Computed values

* LuPd4 (#87): PBEsol (remark: without LO-TO splitting) highest-frequency Γ mode without LO–TO splitting 186 cm⁻¹
* CGe5HfSi5 (#156): r2SCAN cell volume per atom 20.4 Å^3/atom